Computed values

When a nearest-neighbor Al<sub>B</sub>–Si<sub>B</sub> pair in h-boron nitride (space group P6<sub>3</sub>/mmc) (at the measured lattice, charge +1, atom: N with 1 B at 1.41 Å, 1 Si at 1.63 Å and 1 Al at 1.77 Å, 1.6 Å from the defect) is calculated with HSE06 ΔSCF on r²SCAN geometries (remark: such values missed their lab check), the N 1s binding energy shift with respect to the pristine bulk is -0.36 eV.
When a short-circuited W(110)/ZrO<sub>2</sub>(001)/W(110) capacitor with a polar Pca2_1 film (8 cation planes thick, bcc W strained to fit the film, abrupt single-domain model, polarization counted from cubic fluorite, with 1/2 F added for each outermost cation at its top interface, polarized away from the top interface) is calculated with PBEsol on r²SCAN+rVV10 geometries (remark: the same calculation in HSE06 missed its lab check), the Schottky barrier for electrons Φ<sub>Bn</sub> (P away from the contact) is 1.06 eV, the φ<sub>Bn</sub> at the interface where P points from the film into the electrode is 1.61 eV, the p-type SBH (polarization away from the interface) is 2.78 eV and the hole barrier Φ<sub>h</sub> at the interface with positive bound polarization charge is 2.24 eV.
We ran DFT-LDA on the PtSSe-on-HfS<sub>2</sub> bilayer, with the PtSSe layer ordered S-Pt-Se upward, going from AbC AcB to AbC BaC stacking by sliding (registry given bottom first, anions in caps, strained to a shared lattice constant a) (remark: not checked against measurements) and found that its max. interlayer shear stress τ<sub>max</sub> leaving AbC AcB stacking order is 422 MPa.
We ran HSE06 at r²SCAN's lattice on a nearest-neighbor As<sub>Te</sub>–P<sub>Te</sub> pair in zinc blende cadmium telluride (space group F-43m) (charge state +2, C1 symmetry) (remark: the defect has a further local mode, which wasn't calculated) and found that its d(P–As) at the defect (64-atom host supercell, 1 k-point) is 2.331 Å.